Task: estimate the WC result for BaSrHf2O6 (space group Fm-3m).
Answer: wavenumber of the lowest-lying optical phonon at the Brillouin zone centre (negative if imaginary) -119.9 cm⁻¹